Q: What does r2SCAN+rVV10 give for a ruthenium aluminide (110) (Pm-3m)/boron nitride (110) (F-43m) stack?
A: The shortest interfacial contact distance is 2.11 Å and the dipole potential step across the interface is -0.636 eV.

Task: estimate the r2SCAN+rVV10 result for a TmAu (110) (Pm-3m)/tin dioxide (110) (P4₂/mnm) stack.
Answer: shortest interfacial contact distance 2.15 Å and dipole potential step across the interface -2.17 eV

Task: estimate the r2SCAN+rVV10 result for Fm-3m Cu(111) on R-3m Ba3As2O8(0001).
Answer: shortest interfacial contact distance 2.07 Å and dipole potential step across the interface 1.97 eV

Task: estimate the r2SCAN+rVV10 result for a potassium (100) (Im-3m)/potassium magnesium fluoride (100) (Pm-3m) stack.
Answer: shortest interfacial contact distance 2.77 Å and dipole potential step across the interface 0.850 eV

Task: estimate the r2SCAN+rVV10 result for a FeNi₃ (100) (Pm-3m)/calcium oxide (100) (Fm-3m) stack.
Answer: shortest interfacial contact distance 2.16 Å and dipole potential step across the interface 3.39 eV

Q: What does r2SCAN+rVV10 give for a copper diselenide (010) (Pnnm)/tin dioxide (101) (P4₂/mnm) stack?
A: The shortest interfacial contact distance is 1.83 Å and the dipole potential step across the interface is -0.821 eV.

Q: What does r2SCAN+rVV10 give for an Ag₃Sn (100) (Pmmn)/cuprous oxide (111) (Pn-3m) stack?
A: The shortest interfacial contact distance is 2.26 Å and the dipole potential step across the interface is -0.0111 eV.

Task: estimate the r2SCAN+rVV10 result for a titanium carbide (100) (Fm-3m)/tin dioxide (100) (P4₂/mnm) stack.
Answer: shortest interfacial contact distance 1.35 Å and dipole potential step across the interface -1.74 eV

Task: estimate the r2SCAN+rVV10 result for a platinum (100) (Fm-3m)/lead tetrafluoride (001) (I4/mmm) stack.
Answer: shortest interfacial contact distance 2.09 Å and dipole potential step across the interface -2.76 eV

Q: What does r2SCAN+rVV10 give for Fd-3m Si(111) on P-3m1 Ba5Nb4O15(0001)?
A: The shortest interfacial contact distance is 3.29 Å.

Task: estimate the r2SCAN+rVV10 result for a diniobium carbide (201) (Pnma)/barium hexafluorostannate (11-20) (R-3) stack.
Answer: shortest interfacial contact distance 2.00 Å and dipole potential step across the interface 0.0823 eV

Task: estimate the r2SCAN+rVV10 result for a cobalt (0001) (P6₃/mmc)/cadmium chloride (0001) (R-3m) stack.
Answer: shortest interfacial contact distance 2.67 Å and dipole potential step across the interface 0.820 eV

Task: estimate the r2SCAN+rVV10 result for Fddd TiSi2(111) on P41212 TeO2(101).
Answer: shortest interfacial contact distance 1.65 Å and dipole potential step across the interface -0.0777 eV

Task: estimate the r2SCAN+rVV10 result for a La₂BiO₂ (101) (I4/mmm)/tin dioxide (100) (P4₂/mnm) stack.
Answer: shortest interfacial contact distance 2.08 Å and dipole potential step across the interface -3.90 eV

Q: What does r2SCAN+rVV10 give for a tungsten (110) (Im-3m)/beryllium oxide (11-20) (P6₃mc) stack?
A: The shortest interfacial contact distance is 2.21 Å and the dipole potential step across the interface is 1.37 eV.

Q: What does r2SCAN+rVV10 give for a cadmium (0001) (P6₃/mmc)/carbon (111) (Fd-3m) stack, lattice match 3?
A: The shortest interfacial contact distance is 2.28 Å.